Computed values

Formula	Space group	Method	Result
HfAgAu	I4mm, no. 107	r²SCAN	unscreened Drude plasma energy 3.32 eV; minimum principal-axis bare plasma energy ħω_p,min 2.83 eV; lowest plasmon frequency 11.24 eV; α_s (opaque sample) 49 %; visible light transmission (VLT) through a 10 nm film 21 %; width of the photon-energy range with hyperbolic dispersion 0.00 eV
ordered Mg0.2Zn0.8Ga	C2/m, no. 12	r²SCAN	unscreened Drude plasma energy 5.42 eV; minimum principal-axis bare plasma energy ħω_p,min 4.67 eV; lowest plasmon frequency 13.23 eV; plasmonic quality factor −ε_1/ε_2 at 633 nm 0.51; α_s (opaque sample) 25 %; visible light transmission (VLT) through a 10 nm film 9 %
FeCoIr	I4mm, no. 107	r²SCAN	unscreened Drude plasma energy 5.99 eV; minimum principal-axis bare plasma energy ħω_p,min 5.37 eV; lowest plasmon frequency 22.82 eV; plasmonic quality factor −ε_1/ε_2 at 633 nm 0.10; α_s (opaque sample) 38 %; visible light transmission (VLT) through a 10 nm film 22 %
LaRhBi	P-62m, no. 189	r²SCAN	unscreened Drude plasma energy 1.67 eV; minimum principal-axis bare plasma energy ħω_p,min 1.44 eV; lowest plasmon frequency 11.27 eV; α_s (opaque sample) 51 %; visible light transmission (VLT) through a 10 nm film 22 %; width of the photon-energy range with hyperbolic dispersion 0.00 eV
PdAs3	Im-3, no. 204	r²SCAN	unscreened Drude plasma energy 3.16 eV; lowest plasmon frequency 18.31 eV; α_s (opaque sample) 46 %; visible light transmission (VLT) through a 10 nm film 20 %; average interband ε₂ between 800 and 2500 nm 26
Ca3Rh3Zn8	Immm, no. 71	r²SCAN	unscreened Drude plasma energy 3.80 eV; minimum principal-axis bare plasma energy ħω_p,min 2.35 eV; lowest plasmon frequency 11.31 eV; plasmonic quality factor −ε_1/ε_2 at 633 nm 0.56; α_s (opaque sample) 31 %; visible light transmission (VLT) through a 10 nm film 27 %
Mg5AuGa4	P4/mmm	r²SCAN	unscreened Drude plasma energy 9.06 eV; minimum principal-axis bare plasma energy ħω_p,min 8.45 eV; lowest plasmon frequency 12.99 eV; plasmonic quality factor −ε_1/ε_2 at 633 nm 4.3; α_s (opaque sample) 12 %; visible light transmission (VLT) through a 10 nm film 33 %
SrMg3Ni	Pm-3m, no. 221	r²SCAN	unscreened Drude plasma energy 4.15 eV; lowest plasmon frequency 10.55 eV; α_s (opaque sample) 43 %; visible light transmission (VLT) through a 10 nm film 21 %; average interband ε₂ between 800 and 2500 nm 18
BaHf2CuAs4	Cmcm, no. 63	r²SCAN	unscreened Drude plasma energy 2.68 eV; minimum principal-axis bare plasma energy ħω_p,min 1.95 eV; lowest plasmon frequency 14.03 eV; α_s (opaque sample) 56 %; visible light transmission (VLT) through a 10 nm film 31 %; width of the photon-energy range with hyperbolic dispersion 0.00 eV
Sc2NiPt	P4/mmm, no. 123	r²SCAN	unscreened Drude plasma energy 6.63 eV; minimum principal-axis bare plasma energy ħω_p,min 6.46 eV; lowest plasmon frequency 12.81 eV; plasmonic quality factor −ε_1/ε_2 at 633 nm 0.51; α_s (opaque sample) 38 %; visible light transmission (VLT) through a 10 nm film 50 %
Y2Pd5Zn5	Pmmm, no. 47	r²SCAN	unscreened Drude plasma energy 5.27 eV; minimum principal-axis bare plasma energy ħω_p,min 4.45 eV; lowest plasmon frequency 11.79 eV; plasmonic quality factor −ε_1/ε_2 at 633 nm 0.83; α_s (opaque sample) 32 %; visible light transmission (VLT) through a 10 nm film 41 %
Ti3Mn	Immm, no. 71	r²SCAN	unscreened Drude plasma energy 3.84 eV; minimum principal-axis bare plasma energy ħω_p,min 3.41 eV; lowest plasmon frequency 9.58 eV; α_s (opaque sample) 43 %; visible light transmission (VLT) through a 10 nm film 14 %; width of the photon-energy range with hyperbolic dispersion 0.00 eV
perovskite LiNiH3	-	r²SCAN	unscreened Drude plasma energy 6.27 eV; lowest plasmon frequency 4.05 eV; transparency bandwidth above the plasmon resonance 0.88 eV; plasmonic quality factor −ε_1/ε_2 at 633 nm 0.87; α_s (opaque sample) 27 %; visible light transmission (VLT) through a 10 nm film 40 %
NiRuP	P4/nmm	r²SCAN	unscreened Drude plasma energy 4.31 eV; minimum principal-axis bare plasma energy ħω_p,min 4.14 eV; lowest plasmon frequency 22.28 eV; plasmonic quality factor −ε_1/ε_2 at 633 nm 0.10; α_s (opaque sample) 42 %; visible light transmission (VLT) through a 10 nm film 26 %
Sr3Pd2Ag4	C2/m, no. 12	r²SCAN	unscreened Drude plasma energy 4.69 eV; minimum principal-axis bare plasma energy ħω_p,min 3.67 eV; lowest plasmon frequency 6.93 eV; plasmonic quality factor −ε_1/ε_2 at 633 nm 0.18; α_s (opaque sample) 44 %; visible light transmission (VLT) through a 10 nm film 36 %
Sc6NiSn2	P-62m, no. 189	r²SCAN	unscreened Drude plasma energy 3.10 eV; minimum principal-axis bare plasma energy ħω_p,min 1.48 eV; lowest plasmon frequency 14.11 eV; α_s (opaque sample) 50 %; visible light transmission (VLT) through a 10 nm film 32 %; width of the photon-energy range with hyperbolic dispersion 0.00 eV
EuSnP	P4/nmm, no. 129	r2SCAN+rVV10	unscreened Drude plasma energy 4.04 eV; minimum principal-axis bare plasma energy ħω_p,min 2.27 eV; lowest plasmon frequency 13.41 eV; α_s (opaque sample) 49 %; visible light transmission (VLT) through a 10 nm film 44 %; width of the photon-energy range with hyperbolic dispersion 0.24 eV
L21 Ni2ZrSn	-	r²SCAN	unscreened Drude plasma energy 3.99 eV; lowest plasmon frequency 16.10 eV; α_s (opaque sample) 52 %; visible light transmission (VLT) through a 10 nm film 26 %; average interband ε₂ between 800 and 2500 nm 20
ZrCl3	P63/mcm, no. 193	r2SCAN+rVV10	unscreened Drude plasma energy 2.79 eV; minimum principal-axis bare plasma energy ħω_p,min 0.14 eV; lowest plasmon frequency 2.42 eV; onset of interband transitions 0.38 eV; transparency bandwidth above the plasmon resonance 2.51 eV; α_s (opaque sample) 69 %
YZrW4	F-43m, no. 216	r²SCAN	unscreened Drude plasma energy 4.19 eV; lowest plasmon frequency 10.12 eV; α_s (opaque sample) 38 %; visible light transmission (VLT) through a 10 nm film 12 %; average interband ε₂ between 800 and 2500 nm 44
NbRu6Al5	Immm, no. 71	r²SCAN	unscreened Drude plasma energy 4.16 eV; minimum principal-axis bare plasma energy ħω_p,min 3.46 eV; lowest plasmon frequency 22.81 eV; α_s (opaque sample) 46 %; visible light transmission (VLT) through a 10 nm film 37 %; width of the photon-energy range with hyperbolic dispersion 0.00 eV
LiLu2Ir	Fm-3m, no. 225	r²SCAN	unscreened Drude plasma energy 4.37 eV; lowest plasmon frequency 11.81 eV; α_s (opaque sample) 51 %; visible light transmission (VLT) through a 10 nm film 42 %; average interband ε₂ between 800 and 2500 nm 20
Sr3YSe4	Cmmm	r2SCAN+rVV10	unscreened Drude plasma energy 3.22 eV; minimum principal-axis bare plasma energy ħω_p,min 3.05 eV; lowest plasmon frequency 1.45 eV; transparency bandwidth above the plasmon resonance 2.17 eV; α_s (opaque sample) 71 %; visible light transmission (VLT) through a 10 nm film 94 %
MgNiIn4	Cmcm, no. 63	r²SCAN	unscreened Drude plasma energy 5.27 eV; minimum principal-axis bare plasma energy ħω_p,min 4.34 eV; lowest plasmon frequency 11.97 eV; plasmonic quality factor −ε_1/ε_2 at 633 nm 0.60; α_s (opaque sample) 27 %; visible light transmission (VLT) through a 10 nm film 14 %